Crystal & Space group & Case & Method & Remark & Result \\
\hline
monoclinic hafnium dioxide & P21/c, no. 14 & interstitial Rh atom, spin magnetic moments of 0 and 1 μB in charge states +3 and +2, respectively & r2SCAN & a lower electronic state was found; the host also self-traps holes; such barriers missed their lab check, and real ones can be far lower & classical capture barrier from the configuration-coordinate curves (hole capture at charge +2) 0.14 eV; Marcus capture barrier (hole capture at charge +2) 0.15 eV \\
wurtzite GaN & P63mc & K on Ga's site, net spin 1 μB at charge +1 and 2 μB at charge 0 & r2SCAN & the spin is unsure; may be a broken-symmetry spin state; such barriers missed their lab check, and real ones can be far lower & classical capture barrier from the configuration-coordinate curves (hole capture at charge 0) 0.01 eV; Marcus capture barrier (hole capture at charge 0) 0.00 eV \\
β-Si3N4 & P63/m & B on Si's site, net spin 1 μB at charge 0 and 0 μB at charge -1 & HISS & from an extrapolated curve; such barriers missed their lab check, and real ones can be far lower & classical capture barrier from the configuration-coordinate curves (hole capture at charge -1) 0.03 eV \\